First-principles data

| crystal | symmetry | system | experiment | method | formation energy [eV/atom] |
|---|---|---|---|---|---|
| Mg2Th | Fd-3m | - | Mg2Th (phase not stated): formation enthalpy -7.5 kcal/mol (298 K) | r²SCAN | 0.0 |
| Rh3YB2 | P6/mmm | no spin | - | r²SCAN | -0.8 |
| V2MnTeO7 | P-1 | - | - | r2SCAN+U | -2.1 |
| CsTe4 | P21/c | - | - | r2SCANh | -0.5 |